Simulation summary

| Formula | Case | Functional | Remark | Result |
|---|---|---|---|---|
| elementary step Mo(NH₂)Cl* → Mo(HCl)(NH)* on β-Mo₂N(001) with Mo/N termination | - | harmonic transition-state theory on optB88-vdW//rev-vdW-DF2 | the same calculation in rev-vdW-DF2 missed its lab check on barriers | decadic logarithm of the backward rate coefficient in s⁻¹ at 300 °C 11.7 |
| CH₂CH on Al/Ir-terminated IrAl(110) | - | optB88-vdW//rev-vdW-DF2 | the same calculation in rev-vdW-DF2 missed its lab check | E_form using CH₄ gas and H₂ gas as references 1.79 eV |
| a Si dangling bond (backed by two O and one Si) near the interface of SiO2 on Si0.75Ge0.25(110) strained to Si | 1.4 Å into the amorphous SiO2 from interface 1, total charge +1, reaction: Si-H + H in a bond of the channel → bare Si + H2 | HSE06 + transition-state theory with a kT/h prefactor | one path at one site in one model; this method missed its lab check | log10 of the zero-point-energy-corrected forward reaction frequency in Hz (s⁻¹) at 125 °C -3.5; log10 of the zero-point-energy-corrected forward reaction frequency in Hz (s⁻¹) at 400 °C 3.5; base-10 logarithm of the reverse rate constant (s⁻¹) including zero-point energy at 125 °C -1.2; base-10 logarithm of the reverse rate constant (s⁻¹) including zero-point energy at 400 °C 4.8 |
| clean (110)-oriented NiAl surface | surface Al atom (bonded to 6 Ni and 2 Al, and to O of the adsorbate; 0.2 Å above the adsorbate-free surface's top heavy atom) beside intact adsorbed Si(OEt)4, θ = 1.08 nm⁻² | RPBE ΔSCF on r²SCAN+rVV10 geometries | its lab check passed, but had no case like this; partly dissociated, with a bond stretched by over 18% | EB(Al 2p3/2) − EB(substrate Al 2p3/2) 0.45 eV |
| underdense amorphous InGaZnO₄ of density 4.75 g/cm³ | O atom (bonded to 3 In; 3.19 Å from the defect) at interstitial H (charge -1; as a hydroxyl; nearest metals In at 2.7 Å, In at 2.8 Å, In at 2.8 Å, Ga at 2.8 Å and Ga at 2.9 Å) | HSE06 on r²SCAN geometries | such values missed their lab check; a learned potential made the glass; it may ionize in a larger cell; metals trap two of the electrons, and in HSE06 such forms are almost never as stable as charge +1; includes a lasting rearrangement of the glass | ¹⁷O quadrupole coupling constant (C_Q) 5.76 MHz |
| bare TiN(100) versus amorphous Si3N4 with 4.3 NH2 and 4.3 NH per nm² | initial uptake of RuO4 after the inhibitor thiophene (100 Pa; a layer with a one-molecule gap in each cell wherever it stays), precursor at 10 Pa | transition-state theory on optB88-vdW//r²SCAN+rVV10 (no better than guessing on published processes) | r2SCAN+rVV10 missed its lab check on sticking probabilities; first steps on ideal surfaces, not a film's selectivity; one patch of a glass that a learned potential made; the limits are for a further step that takes 1 s or no time; the slab has a lower form; this approach missed its lab check on selectivity | log₁₀ of uptake rate on TiN(100) over Si₃N₄ (lower limit, 350 °C) 6.7; upper limit of log10 of the uptake rate on TiN(100) over that on Si₃N₄ at 350 °C 8.4 |
| clean Cu(111) | reaction C5HF6O2* + H2O → Hhfac + OH* at a full inhibitor layer of hexafluoroacetylacetone (enol) (bound by Hhfac → C5HO2F6* + ½ H2; 2.7 per nm²), 1.48 nm² of surface per supercell | rev-vdW-DF2//r²SCAN+rVV10 | r2SCAN+rVV10 missed its lab check on layers' densities and losses | TS energy relative to separated reactants 0.49 eV; reaction energy to the adsorbed products, relative to the separated reactants 0.46 eV; reaction energy to the fully separated products, referenced to the separated reactants 0.36 eV; byproduct desorption energy, E_des -0.10 eV |
| fourth transition state in the aqueous cleavage of the Si-N bond of Si(NHSiH3)2(OH)-NHSiH3 (a cluster model of silicon nitride) by water (helped by H2SO4) | 3 further explicit waters, etchant at 1 mol/L, its parts already together, associative path; at this point: Si-N breaks | ωB97M-V/SMD//B3LYP-D4 | - | Wiberg bond order between the central Si and the leaving N 0.16; IAO-derived charge of the silicon center 1.82 e; IAO atomic charge on the departing N atom -0.98 e |
| HF-induced splitting of Ga(OH)F(H₂O)-OGa(OH)₂(H₂O) (Ga₂O₃ model cluster) at its Ga–O bond under aqueous conditions | 3 additional explicit H₂O, etchant at 1 mol L⁻¹, path starting with binding of the new group at the metal center | B3LYP-D4/C-PCM | this method missed its lab check; the metal has fewer neighbors than in many solids, so may react far more easily than its film; the metal may hold too few waters; ωB97M-V's barriers on metals are below measured ones; forms with a further bridge, which can be much lower, were left out | ΔG at 25 °C from the lower to the upper of the two points defining the ωB97M-V barrier 36.7 kJ/mol |
| α-cristobalite SiO₂(101) slab terminated with NH₂ at 4.9 groups/nm² | (dimethylamino)trimethylsilane adsorbed, 1.63 nm² of surface per supercell | transition-state theory on ωB97M-V//r²SCAN+rVV10 | not checked against measurements; the slab has a lower form; the surface is metastable, as it has a lower form | Arrhenius Ea for molecular desorption at 250 °C 0.57 eV; log10 of the first-order rate constant for molecular desorption in s⁻¹ at 150 °C 10.3; log10 of the first-order rate constant for molecular desorption in s⁻¹ at 250 °C 11.6; log10 of the first-order rate constant for molecular desorption in s⁻¹ at 350 °C 12.5; log10 of the first-order rate constant for molecular desorption in s⁻¹ at 450 °C 13.1 |
| bond scission of adsorbed CCHCHCHC that gives CHCHC* and CHC* on the Al-terminated (110) surface of Al₃Ti | - | optB88-vdW//rev-vdW-DF2 | not checked against measurements | ΔEr (each adsorbed species calculated separately) 0.29 eV |
| clean W(110) | MoCl5 adsorbed on a full inhibitor layer of (dimethylamino)dimethyl(octyl)silane (bound by SiMe2(nOct)(NMe2) → SiC11H26N* + CH3*; 1.3 per nm²), at a gas pressure of 10 Pa, in a 1.48 nm² simulation cell | transition-state theory on r²SCAN+rVV10 | not checked against measurements; the inhibitors move aside, over an unknown barrier; with estimated vibrations | log10 θ_mol,eq (fractional, non-reactive) at 400 °C 0.0 |
| amorphous In-Ga-Zn-O (In:Ga:Zn = 1:2:1) | O atom (neighbours Ga at 1.91 Å (which has 4 O), Ga at 1.94 Å (4 O), In at 2.27 Å (6 O), In at 2.32 Å (5 O); 3.5 Å from the defect) at an O vacancy (charge +1; the missing O was bonded to 1 In, 1 Ga and 1 Zn; nearest metals Ga at 1.9 Å, Zn at 2.0 Å, In at 2.6 Å, In at 3.1 Å and Ga at 3.4 Å) | r2SCAN | a learned potential made the glass; this form is never the stable one in HSE06 | s-orbital spin population in the atom's PAW sphere 0.008 electrons; p-orbital spin population in the atom's PAW sphere 0.050 electrons |
| an O vacancy near the interface of amorphous HfO2 on amorphous SiO2 | 5.4 Å into the amorphous SiO2 from interface 1, total charge 0, reaction: Si-Si + H2 → Si-H + H-Si | r²SCAN+rVV10 + transition-state theory with a kT/h prefactor | one path at one site in one model; not checked against measurements | log10 of the zero-point-energy-corrected forward reaction frequency in Hz (s⁻¹) at 125 °C -29.6; log10 of the zero-point-energy-corrected forward reaction frequency in Hz (s⁻¹) at 400 °C -12.0 |
| excess carbon atom in a-TaN | in one cell, at the highest saddle of the easiest endless path, with nearby atoms N 1.87, Ta 2.04, Ta 2.05, Ta 2.20 Å away, without zero-point energy | PBEsol on rescaled r²SCAN geometries | not checked against measurements; for H in metallic glasses such barriers are mostly above the measured ones; a learned potential made the glass | activation energy of permeation (per atom, from diamond) 3.30 eV |
| tetragonal (P42/nmc) ZrO2 with Y on 6.25% of the cation sites and compensating vacancies on 1.56% of the O sites | clamped to the polar phase's (001) plane at +1% biaxial strain, in its own lowest orientation, one quasi-random Zr30Y2O63 cell | r2SCAN | not checked against measurements; the tetragonal cell has distorted in this method | theoretical Eg (counting any defect levels) 4.5 eV |